DFT results

trigonal CuYMgAsP [P3m1, trigonal], SL with (m, n) = (1, 1) by PET-OMAD-S (machine-learned potential) → C44 42.03 GPa, highest zone-center phonon frequency of the computed cell 339.4 cm-1, Voigt-Reuss-Hill Poisson ratio ν_VRH 0.273, longitudinal wave velocity of the polycrystalline aggregate 5.405 km/s, transverse sound velocity vt of the polycrystalline aggregate 3.021 km/s, Debye temperature from elastic wave velocities 374.3 K
hexagonal Al2Np [P6/mmm, hexagonal] by MACE-MPA-0 (machine-learned potential) → incompressibility 53 GPa